DFT results

## ZrTe2 in P-3m1
DFT-LDA results
mean atomic volume: 28.5 Å^3/atom

## LiScO2 in I4_1/amd, tetragonal
DFT-LDA results
remark: doubtful: it includes the strain energy of another functional's geometry
formation energy per atom: -3.33 eV atom⁻¹

## Ta2O5 in C2/m, monoclinic
PET-OMat-S (machine-learned potential) results
frequency of the lowest Γ-point optical mode (negative values denote imaginary frequencies): 91.35 cm⁻¹

## Ca3MgO4 in P4/mmm, tetragonal
rigid-ion Morse (force field) results
mean atomic volume: 12.8 Å^3/atom

## Y9Sc2InN12 in C2/m, monoclinic
PET-OMat-S (machine-learned potential) results
mean atomic volume: 14.1 Å^3/atom

## B2NAs in P-6m2, hexagonal
optB88-vdW results
mean atomic volume: 13.7 Å^3/atom

## IrNi3Si4 in Pm, monoclinic, under biaxial strain of +2% in the (100) plane
DFT (PBE) results
mean atomic volume: 13.2 Å^3/atom

## Mo4S5Se3 in Pm, monoclinic, -2.4% biaxial (001) strain at constant perpendicular cell length
HSE06@PBE results
calculated Eg: 1.22 eV

## Ge2MoCrTe6, isolated sheet, both in-plane lattice constants changed by -1%
DFT (PBE) results
remark: doubtful: the gap is so narrow that the bands may be crossed or inverted
calculated Eg: 0.13 eV

## 2H-WSe2 in P6_3/mmc, hexagonal, under biaxial strain of -1.5% in the (0001) plane
PBE+D3(BJ) results
E_strain: 6.855 meV per atom
mean biaxial stress (tension positive): -3.712 GPa

## Au3Zn in R-3m, rhombohedral
DFT (PBEsol) results
remark: without LO-TO splitting
highest Γ-point phonon frequency: 218 cm⁻¹

## cubic CsPbBr3 in Pm-3m, cubic, [001]–[110] shear strain: +2.25%
DFT (PBE) results
mean nearest-neighbour distance: 3.248 Å
smallest first-neighbour distance of cesium: 4.216 Å
longest Cs bond length in the first coordination shell: 4.284 Å

## Cd2STe in R-3m, rhombohedral
DFT (PBE) results
lattice parameter a: 4.089 Å
lattice constant c: 20.50 Å
ρ: 6.455 g cm⁻³
mean nearest-neighbour distance: 2.863 Å

## hexagonal CrSi2, +2.4% strain applied along the [0001] axis
DFT-LDA results
electron band mass: 0.76 mₑ
lab value: unstrained CrSi2 (C40, P6222): electron mass = 20.2 m_e (density-of-states)

## Ca3FeN3 in P6_3/m, hexagonal, under biaxial strain of -0.5% in the (0001) plane
r2SCAN meta-GGA results
magnetic moment: 0.00 μ_B/atom

## MgSc2S4 in Fd-3m
DFT (PBE) results
remark: doubtful: it includes the strain energy of another functional's geometry
formation energy per atom: -1.81 eV atom⁻¹

## ZrNbTi2Si4 in Pmmm, orthorhombic
DFT (PBEsol) results
calculated Eg: 0.00 eV

## HgZnBiI in P3m1, trigonal
PET-OMat-S (machine-learned potential) results
formation energy per atom: -0.12 eV atom⁻¹

## GaAl5P6 in Cm, monoclinic, -1.6% strain applied along the [010] axis
SevenNet-0 (machine-learned potential) results
mean atomic volume: 20.7 Å^3/atom

## In5PAs2Sb2 in R3m, rhombohedral, under biaxial strain of -3% in the (0001) plane
PET-OMat-S (machine-learned potential) results
E_strain: 16.16 meV per atom
mean biaxial stress (tension positive): -2.815 GPa

## SnSeTe, sheet
r2SCAN meta-GGA results
remark: doubtful
ionisation energy: 5.31 eV

## AlBAs2 in C2/m
rev-vdW-DF2 results
formation energy per atom: 0.13 eV atom⁻¹

## Mn6SbCoO12 in P1, triclinic
PBE+U results
mean atomic volume: 10.8 Å^3/atom

## NbTi3O8 in C222, orthorhombic, under biaxial strain of -1% in the (001) plane
DFT (PBE) results
calculated Eg: 0.00 eV